Simulation summary

r2SCAN+rVV10 gives SiCl4/α-quartz SiO2(0001), geminal silanol density 9.7 nm⁻² (coverage 0.70 per nm², intact) a smallest interatomic distance between non-bonded adsorbate Cl and surface Si atoms of 3.81 angstrom and a largest change in Si–Cl bond distance upon adsorption of 0.004 angstrom.